1. AlGaSe3 (Pmm2), 1 + 1 superlattice: PBEsol θD from elastic constants 239.0 K
2. orthorhombic NbMoAs2 (Imm2, orthorhombic), 1/1 superlattice: r²SCAN θD from elastic constants 456.1 K
3. monoclinic SrSbO2Br (P2_1/m, monoclinic): MACE-MPA-0 (machine-learned potential) θD from elastic constants 222.6 K
4. monoclinic Ti2W2Co2CuAg (Pm, monoclinic), 1/1 superlattice: EAM (force field) (remark: doubtful: it relaxed to a cell whose proportions differ from the given one's by over 8%) θD from elastic constants 299.9 K
5. TiMgGa (P63/mmc): PBEsol θD from elastic constants 465.5 K
6. CdHgRu4P2 (Amm2), 1 + 1 superlattice: PET-OMat-S (machine-learned potential) θD from elastic constants 272.2 K
7. tetragonal Ca2PtRhSi2 (P-4m2, tetragonal), 1/1 superlattice: PET-OMat-S (machine-learned potential) θD from elastic constants 325.2 K
8. tetragonal LaCoGa2Bi (P4/mmm, tetragonal): PBEsol θD from elastic constants 232.1 K
9. SrCaMgGa7 (Pmm2), 1 + 1 superlattice: PET-OMat-S (machine-learned potential) θD from elastic constants 268.0 K
10. trigonal CrMoP2 (P-3m1, trigonal), 1/1 superlattice: MACE-MPA-0 (machine-learned potential) θD from elastic constants 624.7 K
11. orthorhombic Sr2LiCuP2 (Pmm2, orthorhombic), 1/1 superlattice: HSE12 θD from elastic constants 373.8 K
12. orthorhombic VWO4 (Pmn2_1, orthorhombic), 2/2 superlattice: MACE-MPA-0 (machine-learned potential) (remark: doubtful: it relaxed to a cell whose proportions differ from the given one's by over 8%) θD from elastic constants 365.9 K
13. tetragonal MgTaPtAu (P4mm, tetragonal), 1/1 superlattice: r²SCAN θD from elastic constants 271.8 K
14. trigonal AlGaN2 (P3m1, trigonal), 1/1 superlattice: PBEsol θD from elastic constants 727.9 K
15. orthorhombic Mn3Fe3Co2 (Pmm2, orthorhombic), 1/1 superlattice: PET-OMat-S (machine-learned potential) θD from elastic constants 588.2 K
16. CdTiAlGa (Pmmm), 1 + 1 superlattice: r²SCAN θD from elastic constants 409.5 K
17. orthorhombic MgZrCo2Ni2 (Imm2, orthorhombic), 1/1 superlattice: EAM (force field) θD from elastic constants 402.9 K
18. triclinic Zn2Pb2PBi2Sb (P1, triclinic): PET-OMat-S (machine-learned potential) θD from elastic constants 146.2 K
19. monoclinic Al6N3P2As (Pm, monoclinic): SevenNet-0 (machine-learned potential) θD from elastic constants 470.9 K
20. monoclinic SrLiSbTe3 (P2_1/m, monoclinic): PET-OMAD-S (machine-learned potential) θD from elastic constants 179.9 K
21. W2IrPt (Pmm2), 1 + 1 superlattice: SevenNet-0 (machine-learned potential) θD from elastic constants 254.2 K
22. orthorhombic Cu2AuGaSe2S2 (Fmm2, orthorhombic), 1/1 superlattice: MACE-MPA-0 (machine-learned potential) θD from elastic constants 193.4 K
23. orthorhombic RhSnPb (Cmce, orthorhombic), 1/1 superlattice: MACE-MPA-0 (machine-learned potential) θD from elastic constants 208.2 K
24. MnNi5 (Amm2): MACE-MPA-0 (machine-learned potential) θD from elastic constants 431.7 K
25. orthorhombic ZrTiSi (Pma2, orthorhombic), 2/2 superlattice: PBEsol θD from elastic constants 404.9 K
26. orthorhombic MnFe3Co3Pt (Pmm2, orthorhombic), 1/1 superlattice: MACE-MPA-0 (machine-learned potential) θD from elastic constants 344.7 K
27. ZrTaC2 (R-3m), 1 + 1 superlattice: HSE06 θD from elastic constants 661.7 K
28. Au3GaTe2Se2 (Fmm2), 1 + 1 superlattice: PET-OMat-S (machine-learned potential) θD from elastic constants 137.7 K
29. SrIrRhB2 (F222), 1 + 1 superlattice: SevenNet-l3i5 (machine-learned potential) θD from elastic constants 270.6 K
30. monoclinic Sc4Fe4Si3Ge (Pm, monoclinic): PET-OMat-S (machine-learned potential) θD from elastic constants 465.5 K
31. monoclinic Ta4Pt4SiGe3 (Pm, monoclinic): PET-OMAD-S (machine-learned potential) θD from elastic constants 222.2 K
32. Hf4ZnSn (P4/mmm), 1 + 1 superlattice: PBEsol θD from elastic constants 229.3 K